Simulation summary

| compound | symmetry | system | functional | remark | unstable stacking fault energy (relaxed only along the normal) [mJ/m²] |
|---|---|---|---|---|---|
| ZnSe | F-43m | slip by 1/2[1-10] on (111), in the shuffle set, under 2% tensile biaxial strain in the plane | HSE06 on r²SCAN geometries | not checked against measurements | 873 |